DFT results

crystal & case & theory & remark & binding energy (positive if bound) relative to interstitial H 5.4 Å into the amorphous Al2O3 (Fermi level at mid-gap of orthorhombic Hf0.5Zr0.5O2) [eV] \\
\hline
oxygen-vacancy–hydrogen complex near the interface of o-Hf0.5Zr0.5O2(100) grown on a-Al2O3 & at a depth of 0.7 Å in amorphous Al2O3 from interface 1 & r2SCAN & one site in one model; a lower structure may be missing; not checked against measurements & -0.09 \\